Calculated properties

Task: estimate the HISS result for BaPtTeO6 (P312).
Answer: mean electron effective mass 1.47 m_e

Task: estimate the HSE06 result for a neutral As vacancy (next to 3 Al and 1 Ga) in Ga2AlB2As5 (R3m) (30-atom cell, from the pure elements) (remark: doubtful: it includes the strain energy of another functional's geometry).
Answer: formation energy 3.08 eV